DFT results

## MgO (magnesium oxide), on the r2SCAN structure
G0W0@r2SCAN results
theoretical VBM–CBM gap: 8.12 eV
observed: band gap 7.7 eV (approximate)

## Li$_2$SO$_4$·H$_2$O (P2$_1$), on the r2SCAN structure
QSGW results
theoretical VBM–CBM gap: 11.52 eV

## CaZn2P2 (P-3m1)
PBE+D3 results
theoretical VBM–CBM gap: 0.83 eV

## KAg11V4O16 (Pbca)
RPBE results
remark: it relaxed far from the starting structure
theoretical VBM–CBM gap: 1.71 eV

## monoclinic NiP$_2$
vdW-DF3-opt2 results
theoretical VBM–CBM gap: 0.33 eV
observed: optical gap 0.73 eV (300 K, direct)

## rutile TiO$_2$, on the r2SCAN structure
HSE06 with spin-orbit coupling results
theoretical VBM–CBM gap: 3.38 eV
observed: band gap 3.0 eV (rutile, bulk)

## marcasite-type OsP2 (Pnnm), on the r2SCAN structure
DD-RSH-CAM with spin-orbit coupling results
theoretical VBM–CBM gap: 1.25 eV
observed: optical gap 1.2 eV (ceramic, 298 K, approximate, sintered sample, diffuse reflectance)

## Ba$_2$V$_4$Te$_3$O$_{18}$ (C2/c), on the r2SCAN structure
mTASK results
theoretical VBM–CBM gap: 3.65 eV

## Pb$_2$NbO$_2$(SeO$_3$)$_2$Cl (P2$_1$)
hybrid DFT (HSE06) results
theoretical VBM–CBM gap: 3.61 eV
observed: Pb2NbO2(SeO3)2Cl (monoclinic): band gap 3.67 eV

## rocksalt RbCl (Fm$\bar{3}$m)
AM05 results
theoretical VBM–CBM gap: 4.96 eV
observed: band gap 8.2 eV (rocksalt, 80 K, direct, Γ15(3/2)-Γ1 interband threshold, optical absorption)

## altaite (PbTe)
vdW-DF3-opt2 results
theoretical VBM–CBM gap: 0.75 eV
observed: band gap 0.31 eV (direct)

## InNbO$_4$ (indium niobium oxide) (P2/c)
r2SCANh results
theoretical VBM–CBM gap: 4.67 eV